DFT results

r²SCAN run on Ga7As3O18 (P-1) finished: shear modulus G = 80 GPa, modulus of elasticity = 205 GPa
r2SCAN+rVV10 run on La6XeO12 (R-3) finished: vertical energy gap from the conduction band edge to the next band up = 0.94 eV, smallest energy separation to the next band among states near the valence band maximum = 0.75 eV, minimum eigenvalue of the hole effective-mass tensor = 1.40 m0, effective hole mass mh* along the direction of largest mass = 2.46 m0, energy separation between the VBM and the opposite-spin valence band edge = 0.00 eV, splitting between the top two valence bands at the VBM = 0.98 eV